{"formula": "4H-SiC", "sg": "P63mc", "case": "Cl on C's site next to interstitial O, 4H polytype, charge +1, Cs symmetry, atom: the defect's O, with 2 Si as neighbours", "xc": "r²SCAN", "remark": "the structure may be metastable in r2SCAN; may depend on the cell's size and k-points", "Si-O-Si angle [°]": 172}